Calculated properties

formula	symmetry	case	observed	functional	remark	result
ScTiP2	No. 166	-	-	PBEsol	-	lowest optical phonon at the zone centre (negative if imaginary) 206.2 cm⁻¹
Nb6CrOsRu4	No. 71	-	-	HSE06	-	formation energy -0.26 eV/atom
BaZnGa2Al	No. 119	-	-	r2SCAN	-	calculated band gap 0.00 eV
hcp Ta	P63/mmc	-	-	r2SCAN	-	density of states within about 0.2 eV of the Fermi level 1.249 states/eV per atom; energy relative to the Cccm structure 207.9 meV/atom
Ag8CuSn3	No. 156	-	-	SevenNet-0 (machine-learned potential)	-	volume 20.1 Å³/atom
BaEuIrZn6	No. 156	-	-	PET-OMat-S (machine-learned potential)	doubtful: it relaxed to a cell whose proportions differ from the given one's by over 8%; without LO-TO splitting	highest zone-center phonon frequency 182 cm-1
In2Al3P4Sb	No. 44	-	-	r2SCAN	-	density 3.829 g/cm³; mean distance to the nearest neighbour 2.425 Å; lattice constant a 4.083 Å; lattice constant b 20.40 Å; lattice constant c 5.791 Å; mean distance from the P site to its 4 nearest neighbours 2.473 Å
Ag2Ni	No. 164	-	-	PBEsol	doubtful: two programs disagree under PBEsol	reflectance at 589 nm 62.25 %; extinction coefficient at 589 nm 3.692
HfRu4Ge3	No. 47	-	-	PBEsol	-	volume 14.2 Å³/atom
TiMo3SSe7	Cm	-	-	r2SCAN+D3(BJ)	-	shortest distance from Se to its first shell of neighbours 2.526 Å; longest distance from Se to its first shell of neighbours 2.616 Å
BC8 carbon	-	-	-	PET-MAD-S 1.6 (machine-learned potential)	-	energy relative to the C2/m structure 533.9 meV/atom
La3RhCd3Sn2	No. 189	-	-	PBEsol	-	volume 25.2 Å³/atom
Dy2Pd3ZnSi4	No. 115	-	-	MACE-MPA-0 (machine-learned potential)	-	volume 17.3 Å³/atom
Sn8S4SeTe3	C2/m	-2% uniaxial strain along [001]	-	GAM	-	volume 31.3 Å³/atom
molybdenum	No. 194	-	-	r2SCAN-L	-	density of states within about 0.2 eV of the Fermi level 1.287 states/eV per atom; mean Fermi velocity 5.050 10⁵ m/s; energy relative to the bcc structure 456.1 meV/atom
HgSnSTe	No. 119	-	-	PET-OMat-S (machine-learned potential)	without LO-TO splitting	highest zone-center phonon frequency 155 cm-1
MnCo2Pd5	No. 65	-	-	SevenNet-0 (machine-learned potential)	-	formation energy 0.02 eV/atom
Mg2Hg2S3Se	No. 160	-	-	PBEsol	doubtful: the gap is so narrow that the bands may be inverted	hole mass (harmonic mean over directions) 0.164 m_e
C5H13Cl3N2Cd	No. 4	-	-	SevenNet-0+D3(BJ) (machine-learned potential)	-	lowest optical phonon at the zone centre (negative if imaginary) 29.18 cm⁻¹
hexagonal URe2	-	+3% uniaxial strain parallel to [0001]	-	r2SCAN	doubtful	energy relative to the unstrained cell 8.054 meV/atom
iron distannide	No. 70	↑↓↑↓ spin stacking of (001) planes	FeSn2 (C16 (CuAl2 type), I4/mcm): ordered moment 1.64 μB (for Fe, 5 K)	r2SCAN	-	density of states within about 0.4 eV of the Fermi level 0.527 states/eV per atom; largest spin moment on one atom 2.296 μB
Ca2Sr2SiGe	P-4m2	-	-	r2SCAN	-	volume 34.0 Å³/atom
LaCo4B	No. 191	FM state	-	PBEsol	-	density of states within about 0.4 eV of the Fermi level 1.142 states/eV per atom; spin polarisation near the Fermi level -54.66 %; largest spin moment on one atom 1.619 μB
scheelite-type lutetium orthovanadate	-	-	-	PBEsol	doubtful	hole mass (harmonic mean over directions) 2.005 m_e
TiTaAl6	C2/m	-	-	PBEsol	-	density of states within about 0.2 eV of the Fermi level 0.318 states/eV per atom
CsGeBiI6	No. 163	-	-	PBEsol	-	hole mass (harmonic mean over directions) 5.107 m_e; shear modulus (Hill average) 3.15 GPa; Young's modulus (Hill average) 8.50 GPa; highest zone-centre vibration of the computed cell 161.9 cm⁻¹; energy relative to the P312 order 0.026 meV/atom; Poisson's ratio (Hill average) 0.349
Ag2ZnO4	Fd-3m	-	-	LDA	doubtful: a missing or small moment may come from starting with too little spin, or none	calculated band gap 0.00 eV
PuSb	Pm-3m	-	PuSb (Fm-3m): ordered moment 0.63 μB (for Pu)	PBEsol	-	density of states within about 0.2 eV of the Fermi level 3.957 states/eV per atom; mean Fermi velocity 0.962 10⁵ m/s; spin polarisation near the Fermi level 74.26 %; largest spin moment on one atom 5.095 μB
Ni6BBi2	Fm-3m	-	-	PET-OMat-S (machine-learned potential)	-	formation energy 0.07 eV/atom
Ti6O	P-31m	-3.6% biaxial strain in the (11-20) plane, other dimensions held	-	HSE06	-	calculated band gap 0.00 eV
La2SiBr2	No. 164	-	-	LDA+SOC	-	calculated smallest direct gap 0.213 eV
BaMnNiAs2	I-4m2	spins 120° spiral	-	PBEsol	-	mean distance to the nearest neighbour 2.571 Å